Simulation summary

Q: What does LDA give for monoclinic (P21/c) ZrO2 with Ti on 6.25% of the cation sites (clamped to the polar phase's (111) plane at +2% biaxial strain, in its own lowest orientation, one quasi-random Zr30Ti2O64 cell) (remark: not checked against measurements)?
A: The energy relative to the polar Pca21 film is -15.3 meV per formula unit.

Task: estimate the CCSD(T)//ωB97X-D3(BJ) result for the gas-phase dissociative electron attachment e⁻ + RuCp → Ru⁻ + Cp (remark: not checked against measurements; some of this molecule's thresholds have a large triples correction; an atom's spin-orbit lowering may be too small).
Answer: thermochemical threshold energy at 0 K 2.38 eV

Task: estimate the PBEsol result for the band of the O-H stretch of OH bonded to two Al (the lower in wavenumber of 2 such; one mode per cell) at the reacting site before the step O-H* + MoCl5 → O-MoCl4* + HCl on hydroxyl-terminated α-Al$_{2}$O$_{3}$(0001) (15.3 μ-OH/nm²) (1.4 nm² cell) (remark: not checked against measurements; rough, from few k-points).
Answer: infrared intensity (per cell, summed over both in-plane directions) 26 km/mol

Q: What does r2SCAN+rVV10 give for the band of the torsion of SiH bonded to Si (mixed with the bend of H bonded to two Si; one mode per cell) at the reacting site after the step SiH2Cl* → SiH* + HCl(g) (at two bonded surface atoms (Si-SiH2Cl and Si-H)) on Si(110) slab with H atoms on the remaining surface sites (1.3 nm² cell) (remark: the product may have lower forms)?
A: The share of the named motion in the band is 48 %.